CsCl-type ruthenium monosilicide, element: Ru
functional: r²SCAN, initial state alone
site-averaged Ru 3d5/2 BE (initial-state approximation): 279.96 eV
range of initial-state Ru 3d5/2 binding energies across sites: 0.00 eV